DFT results

(1 0 1)-oriented L10 PtNi surface, slab: large | r²SCAN | adsorption energy of O by r2SCAN: 0.62 eV
VCuRb2S4 (space group Fddd) | r²SCAN+rVV10 | energy of formation: -1.20 eV per atom
(0 0 1)-oriented NiMo4Ge3 surface (space group I4/mcm), spin-paired calculation | r²SCAN | work function: 4.47 eV
Au2PtRa2 (space group Cmcm) | r²SCAN | volume: 30.9 Å³ per atom
Bi2Sn12HgIr11Ni2 (space group R-3m) | r²SCAN | density: 12.62 g/cm³ | cohesive energy: 4.90 eV/atom | states at Fermi level: 0.399 per eV per atom
In11Ni9Rb2 (space group R-3m) | r²SCAN+rVV10 | volume: 20.5 Å³ per atom
cobalt(III) oxide (space group C2/m) | r²SCAN+U+rVV10 | net moment: 0.00 μB per atom
Tb2BaSe4 (space group Pnma) | r²SCAN | energy of formation: -2.31 eV per atom